Ba₇HgO₂₈Sr₆ (P1) | DFT (r2SCAN) | G: 36 GPa | Young's modulus: 93 GPa
CsEuF₄ (Pnma) | DFT (r2SCAN) | G: 27 GPa | Young's modulus: 70 GPa
La₃Lu₃MoSb₂ (P-62m) | DFT (r2SCAN) | G: 34 GPa | Young's modulus: 86 GPa
BaO₉PbSi₃ (P-6c2) | DFT (r2SCAN) | G: 42 GPa | Young's modulus: 111 GPa